Simulation summary

FeSiO3 [C2/c], (010) surface, ending in FeO2 over Fe, from the bulk band edges by r²SCAN+U → electron affinity χ 2.76 eV
beta-ZnP2 [P21/c], Se on P's site, site 4e at 0.38 0.57 0.72, in the growth that favours it most by r²SCAN with HSE06 band edges → E_form (E_F at midgap) 1.56 eV
BaNb0.5Sn0.5O3 [Pm-3m], random alloy by r2SCAN meta-GGA → average Nb–O bond length 2.06 angstrom, average Sn–O bond length 2.06 angstrom
TiNiCuIn [F-43m], (111) surface, ending in half a plane of Cu over Ti by r2SCAN meta-GGA → vacuum work function 4.10 eV